DFT results

crystal  space group  functional  formation enthalpy [eV per atom]
Sn<sub>18</sub>Al<sub>14</sub>La<sub>6</sub>Ge<sub>2</sub>Sb<sub>19</sub>  P-3m1  r²SCAN  -0.4
AlScMg<sub>12</sub>Li<sub>2</sub>O<sub>16</sub>  P4/mmm  r²SCAN+rVV10  -3.0